Formula, System, Theory, Remark, Result
one Na atom on free-standing pristine hexagonal bilayer SiO2, -, r2SCAN+rVV10, not checked against measurements, "ΔE‡ for passage through the sheet, relative to the landing site 0.70 eV"
"F-substituted α-quartz SiO2(0001) (2.8 O nm⁻² removed from the clean siloxane surface, 2 F added per O removed)", "periodic surface cell, 1.44 nm² in area", r2SCAN+rVV10, "a rebuilt layer, which a real surface needn't reach; from a provisional projection", "avg. ICOHP(Si–O) before modification (intact back bonds, lifted surface Si bound to 1 added F) -9.12 eV; mean post-modification ICOHP of the unbroken back bonds to oxygen for a lifted surface silicon atom bonded to 1 of the added fluorine atoms -9.12 eV"
Σ57 (227)[1-10] symmetric tilt grain boundary in CsCl-type NiAl, -, r2SCAN + Landauer transport, this method missed its lab check on pure metals' clean boundaries, specific resistance 0.518 fΩ m²; mean electron reflectance 34.3 %; area-normalized Landauer conductance 0.6632 ×10¹⁵ S/m²
clean Si(100)-p(2×2) with buckled dimers, "C atom (bonded to 2 H, C and S) of intact adsorbed BuSH, at a coverage of 0.85/nm²", PBEsol ΔSCF on r2SCAN+rVV10 geometries, "its lab check passed, but had no case like this; less sure, as electrons probably drifted into a level that the hole pulls down", "C 1s BE (vs. E_vac of the adsorbate-free surface, one-point calibration to experiment) 290.49 eV"
low-density a-InGaZnO4 model with ρ = 4.75 g·cm⁻³, "O atom (bonded to 1 In and 2 Zn; 3.89 Å from the defect) at interstitial H (charge -1; as H on metal; nearest metals Ga at 1.6 Å, Zn at 2.4 Å, Ga at 3.3 Å, Zn at 3.4 Å and Zn at 3.5 Å)", r²SCAN, such values missed their lab check; a learned potential made the glass; usually not the lowest form at this charge, ¹⁷O C_Q 4.49 MHz; electric-field-gradient (EFG) asymmetry η 0.68
t-ZrO2, substitutional nickel on the zirconium site, r²SCAN, -, "m_loc(Ni), q = +6, PAW-sphere projection 0.11 Bohr magnetons; m_loc(Ni), q = +5, PAW-sphere projection 0.02 Bohr magnetons; m_loc(Ni), q = -1, PAW-sphere projection 1.98 Bohr magnetons; m_loc(Ni), q = -2, PAW-sphere projection 1.69 Bohr magnetons; m_loc(Ni), q = -3, PAW-sphere projection 0.93 Bohr magnetons"
gas-phase reaction Ga(nPr)Cl2 → GaHCl2 + propene, -, CCSD(T)//PBE0-D3(BJ), the same calculation in ωB97M-V missed its lab check, enthalpy of activation at 298 K (one step) 178.3 kJ/mol
interstitial H atom in the vicinity of the a-Al2O3/a-SiO2 interface, "on the a-SiO2 side, 1.5 Å from interface 2, bonds: 1 O at charge +1, 1 Al at charge -1", HISS, one site in one model; the same calculation in HSE06 missed its lab check, "trap energy ET − EV for the +1/-1 transition, with respect to the a-Al2O3 valence band 4.75 eV"